{"formula": "clean (110) facet of Mo", "case": "reaction Mo(CO)6 → Mo(CO)5* + CO* at a full inhibitor layer of aniline (bound by aniline → C6H6N* + ½ H2; 2.6 per nm²), A = 1.54 nm² per cell", "xc": "r2SCAN+rVV10", "shorter of the two Mo-C distances involved in the reaction at the transition state [angstrom]": 2.18, "max of the two reacting Mo-C distances at the TS [angstrom]": 3.17}